Simulation summary

monoclinic Ba$_4$Bi$_5$PbSn (Pm)
functional: PET-OMat-S (machine-learned potential)
formation energy per atom: -0.6 eV/atom

triclinic BiBr$_4$Cl$_2$InRb$_2$ (P1)
functional: r2SCAN meta-GGA
formation energy per atom: -1.5 eV/atom